Calculated properties

PET-OMAD-S (machine-learned potential) run on hexagonal ordered Sn0.5Ge0.5 [P6_3mc] finished: shear modulus (Hill average) = 24.30 GPa, Young's modulus (Hill average) = 62.28 GPa, energy relative to the P3m1 structure = -31.85 meV/atom, Poisson's ratio (Hill average) = 0.281, Vickers hardness (empirical estimate) = 3.670 GPa, longitudinal speed of sound in a polycrystal = 3.785 km/s
HSE run on half-Heusler TiPtGe [F-43m] finished: theoretical smallest direct gap = 2.513 eV
CHGNet 0.3.0 (machine-learned potential) run on monoclinic Au2BiAsO8 [C2] finished: volume = 17 Å³/atom
GGA-PBE run on rhombohedral AgBiSe2 [R-3m], +0.8% biaxial strain in the (10-10) plane finished: energy relative to the unstrained cell = 0.615 meV/atom, mean in-plane stress, positive in tension = 0.608 GPa
GGA-PBEsol run on half-Heusler NbFeBi finished: bulk modulus = 164 GPa
GGA-PBE run on MnAu2 [I4/mmm], at 15 GPa finished: density of states within about 0.2 eV of the Fermi level = 0.298 states/eV per atom, mean Fermi velocity = 8.176 10⁵ m/s, spin polarisation near the Fermi level = 0.12 %, largest spin moment on one atom = 3.749 μB, Drude plasma energy (mean over directions) = 6.580 eV, Drude plasma energy (in the basal plane) = 6.713 eV [experimental value: MnAu2 (tetragonal, I4/mmm) at ambient pressure: ordered moment = 3.04 μB (for Mn, 290 K)]
vdW-DF-cx run on trigonal Sn2Ga2O5 [P-3m1] (remark: doubtful) finished: density of states within about 0.2 eV of the Fermi level = 0.147 states/eV per atom
GGA-PBEsol run on trigonal ordered Na0.75Li0.25S [P3m1], +2% biaxial strain in the (0001) plane finished: energy relative to the unstrained cell = 3.357 meV/atom, mean in-plane stress, positive in tension = 1.484 GPa
PET-OMat-S (machine-learned potential) run on tetragonal Li2CdSiSe4 [I-4], +2.4% biaxial strain in the (001) plane finished: volume = 25 Å³/atom
LDA run on orthorhombic SrPbTiSnO6 [Pmm2], -3% biaxial strain in the (001) plane (remark: doubtful) finished: energy relative to the unstrained cell = 22.88 meV/atom
r²SCAN run on ordered W0.5Mo0.5S2, 2D form, +0.5% biaxial strain in its plane finished: electron affinity = 4.3 eV
LAK run on trigonal Ca2PbF6 [P-3m1] finished: electron effective mass = 0.70 m_e
PBE+D3(BJ) run on trigonal Mo3SnS5Se3 [P3m1], -1% uniaxial strain along [11-20] finished: energy relative to the unstrained cell = 1.138 meV/atom, uniaxial stress, positive in tension = -1.787 GPa
GGA-PBEsol run on Cd6S3Se2Te [Cm], +1.6% uniaxial strain along [010] finished: longest distance from Te to its first shell of neighbours = 2.791 Å, mean transverse strain = -0.584 %
PW91 run on trigonal LaScO3 [P3m1] finished: static dielectric constant = 25 [experimental value: LaScO3 (Pnma): static permittivity = 30 (298 K)]
GGA-PBE run on tetragonal CrNi3Tl2Se4 [P-4m2] finished: magnetic moment = 0.2 μB/atom